First-principles data

Compound & System & Theory & Remark & Stable charge with the Fermi level at the VBM of Ge [e] & Stable charge with the Fermi level at the CBM of Ge [e] \\
\hline
an O vacancy with added H near the interface of Al2O3 on Ge(001) & 0.4 Å into the amorphous Al2O3 from interface 1, the upper (001) face of Ge against Al2O3 & TASK & one site in one model; shallow levels aren't counted; includes a wider rearrangement of the stack; its rebonding leaves an atom further out short of a bond & 1 & -1 \\